Simulation summary

compound, space group, system, method, remark, result, experimental value
TiZr2S6, -, "freestanding sheet, uniaxial strain of +1.2% in the sheet plane, transverse to the shortest primitive vector", PBE, -, calculated VBM–CBM gap 0.6 eV, -
AlIn3P4, P-43m, -, r²SCAN, -, volume 24 Å³ per atom, -
K2PtC2, P-3m1, shear strain of +5.4% between the [11-20] and [1-100] directions, SCAN, doubtful, conduction-band effective mass 0.22 m_0, -
Na2MgSi2O6, R-3, -, HSE06@PBE, -, calculated VBM–CBM gap 4.9 eV, -
rock-salt magnesium oxide, -, -, GW (G0W0@PBE), -, calculated lowest direct bandgap 6.897 eV, "band gap 7.5 eV (rocksalt, approximate value)"
PbCaZrSnO6, F-43m, -, HSE06@PBE, -, calculated lowest direct bandgap 4.830 eV, -
CdZnO2, P-4m2, uniaxial strain ∥ [100]: -1.5%, PET-MAD-S 1.6 (machine-learned potential), without LO-TO splitting, highest-frequency Γ mode without LO–TO splitting 511 cm⁻¹, -
W4Mo3, C2/m, -0.75% uniaxial strain along [001], PET-OMat-S (machine-learned potential), -, strain-induced change in total energy 0.989 meV atom⁻¹; applied uniaxial stress (σ > 0 for tension) -2.650 GPa, -
MnCoNi6, P4/mmm, -, MACE-MPA-0 (machine-learned potential), -, C44 127.8 GPa, -
Sc3InN4, P4/mmm, +1% uniaxial strain along [100], PBEsol, without LO-TO splitting, highest-frequency Γ mode without LO–TO splitting 615 cm⁻¹, -
Fe2PI, R-3m, -, PBEsol, -, formation energy from the elements -0.1 eV/atom, -
GePtF6, R-3m, -, PBEsol, doubtful, hole effective mass m_h* harmonically averaged over directions 2.496 m_0, -
SiC (silicon carbide), P3m1, -, PBE, -, density ρ 3.081 g/cm³; mean NN distance 1.833 angstrom; unit-cell parameter a 3.092 angstrom; unit cell dimension c 10.44 angstrom; mean C-site bond distance (CN = 4) 1.868 angstrom, "SiC (4H, P63mc): density 3.22 g/cm³ (298 K, from lattice parameters)"
Ga3AlP4, Amm2, external pressure of 6 GPa, GFN1-xTB (tight binding), -, volume 21 Å³ per atom, -
In3GaS6, R3, under biaxial strain of +3% in the (0001) plane, PBEsol, -, strain-induced change in total energy 17.18 meV atom⁻¹; avg. in-plane stress (+ = tension) 4.418 GPa, -
ScInGa2O6, R3, under biaxial strain of +3% in the (0001) plane, PBE, -, conduction-band effective mass 0.26 m_0, -
Ba6PbSnO2, P4/mmm, -, SevenNet-0 (machine-learned potential), -, formation energy from the elements -1.5 eV/atom, -
ScInN2, P4/mmm, -, PBEsol, without LO-TO splitting, highest-frequency Γ mode without LO–TO splitting 507 cm⁻¹, -
Sc2Ge2Te5, P-3m1, uniaxial strain ∥ [1-100]: +2%, rev-vdW-DF2, -, calculated lowest direct bandgap 0.685 eV, -
Hf3TiC4, Pmmm, under biaxial strain of -1% in the (001) plane, PBEsol, -, longest C bond length in the first coordination shell 2.304 angstrom; lattice strain perpendicular to the (001) planes 0.541 %, -
InGa3As4, Pm, -, MS2, doubtful: the gap is so narrow that the bands may be crossed or inverted, calculated lowest direct bandgap 0.080 eV, "In0.25Ga0.75As (alloy, F-43m): band gap 1.18 eV (film, strained on GaAs, optical measurement)"
WTeO6, P4mm, -, PBE, -, conduction-band effective mass 0.31 m_0, -
Li2NbBiO6, R3, under biaxial strain of +2.4% in the (0001) plane, PBE, -, strain-induced change in total energy 8.972 meV atom⁻¹; avg. in-plane stress (+ = tension) 5.091 GPa, -
TaW6Mo, R-3m, -, PET-OMat-S (machine-learned potential), -, volume 16 Å³ per atom, -